First-principles data

| crystal | system | functional | remark | trap energy E$_{T}$ − E$_{V}$ for the +4/+1 transition, with respect to the a-InGaZnO$_{4}$ valence band [eV] |
|---|---|---|---|---|
| Ga vacancy with 2 added H near the amorphous SiO$_{2}$/amorphous InGaZnO$_{4}$ interface | in the amorphous InGaZnO$_{4}$, 2.6 Å away from interface 1 | HSE06 | one site in one model; the glass itself may hold the carrier; includes a wider rearrangement of the stack; an unsure charge correction; this method missed its lab check | 0.74 |